When an aluminum substitutional on zirconium neighboring a carbon substitutional on oxygen (Al_Zr–C_O) in monoclinic ZrO2 (P21/c, No. 14) (charge 0, spin 1/2, on the O site with 3 Zr at a mean 2.09 Å, about C1 symmetry, nucleus: Zr with 7 O at 2.06 to 2.29 Å and 1 C at 2.78 Å, 2.78 Å from the atom with the most spin) is calculated with DD-PBE0 on HSE06 geometries (remark: this charge is never the stable one; the isotropic part lacks core polarization), the axial hyperfine parameter b of ⁹¹Zr (defined by A∥ = a + 2b) is -2.61 MHz.
When a lanthanum substitutional on zirconium neighboring a tantalum substitutional on hafnium (La_Zr–Ta_Hf) in ordered Hf0.5Zr0.5O2 (Pc, No. 7) (polar orthorhombic phase, Hf and Zr in alternate (001) planes, charge +1, spin 1/2, about C1 symmetry, nucleus: Zr with 7 O at 2.02 to 2.27 Å, 2.12 Å from the atom with the most spin) is calculated with DD-PBE0 on HSE06 geometries (remark: a lower, rearranged state exists; the isotropic part lacks core polarization), the axial hyperfine parameter b of ⁹¹Zr (defined by A∥ = a + 2b) is -0.86 MHz.